Compound  Case  Method  Remark  Result
Ru(HO2)2(H2O)4²⁺ (aq)  octahedral, triplet, ligand bound by 2 O, protonated at O ×2; ligand, in any protonation state: peroxide  B3LYP-D4/C-PCM with no outer waters  a ligand is largely a radical, so the oxidation state is only formal  oxygen–hydrogen bond length for the most positive hydrogen 0.975 Å; zero-point vibrational energy 360.0 kJ/mol; ligancy of Ru 6
aqueous [Mn(C3H4N2)2(H2O)5]²⁺  pentagonal bipyramidal, sextet, ligand bound by 2 ring N, protonated at ring N ×2; ligand, in any protonation state: pyrazole  B3LYP-D4/C-PCM with no outer waters  -  oxygen–hydrogen bond length for the most positive hydrogen 0.970 Å; zero-point vibrational energy 698.6 kJ/mol; ligancy of Mn 7
aqueous-phase [Cd(C2H5O7P2)(H2O)4]−  octahedral, singlet, ligand bound by 2 phosphoryl O, protonated at alcohol O and phosphoryl O; ligand, in any protonation state: 1-hydroxyethane-1,1-diphosphonate  B3LYP-D4/C-PCM with no outer waters  -  oxygen–hydrogen bond length for the most positive hydrogen 0.971 Å; zero-point vibrational energy 506.7 kJ/mol; ligancy of Cd 6